{"formula": "slab model of the monoclinic HfO2 (001) surface (P21/c, free-standing, 6 cation layers)", "case": "p(2×1), clean surfaces, 2 substitutional In at Hf sites with 1 O vacancy per 53 Å² cell, dopants in the surface cation layer", "xc": "r2SCAN+rVV10", "remark": "this method missed its lab check", "E_seg of In from mid-film, negative = favorable [eV per In]": -1.054}
{"formula": "(10-10)-cut slab of B4 (wurtzite, P63mc) AlN with 6 cationic layers and vacuum on both sides", "case": "3×2 cell, bare, 1 In_Al per 92 Å² cell, dopants in the outermost cation layer", "xc": "PBEsol on r2SCAN+rVV10 geometries", "remark": "the same calculation in r2SCAN+rVV10 missed its lab check", "E_seg of In from mid-film, negative = favorable [eV per In]": -0.693}